First-principles data

We ran r2SCAN on OsSc$_6$Te$_2$ (space group #189) and found that its hyperbolic spectral bandwidth Δ(ħω) is 0.00 eV and its average interband ε₂ between 800 and 2500 nm is 32. When K$_2$Mn$_2$C$_{12}$O$_{12}$·2H$_2$O (space group #14) is calculated with r2SCAN+rVV10, the C 2p PDOS per atom integrated over occupied states is 2.1, the C 2p-band center vs. VBM (occupied states) is -6.67 eV, the O 2p PDOS per atom integrated over occupied states is 4.8 and the O 2p-band center vs. VBM (occupied states) is -5.08 eV. We ran HSE06 on Sr$_2$C$_2$At (space group #15) and found that its theoretical band-gap energy is 0.00 eV. When Ag$_4$Se$_2$S (space group #12) is calculated with r2SCAN, the Ag-4d N(E$_F$) per eV per Ag atom is 0.049, the Se-4p N(E$_F$) per eV per Se atom is 0.25 and the S-3p N(E$_F$) per eV per S atom is 0.19.